Simulation summary

At the DFT (r2SCAN) level, PuFeAl4 (space group Pmma) shows a K_0 of 89 GPa. At the DFT (r2SCAN) level, HgMoTi2 (space group P4/mmm) shows a K_0 of 144 GPa. According to r2SCAN+U, Sr8Cu8BrF31 (space group Cm) has a K_0 of 69 GPa. At the DFT (r2SCAN) level, C2LaNaO6 (space group Pmc21) shows a K_0 of 76 GPa.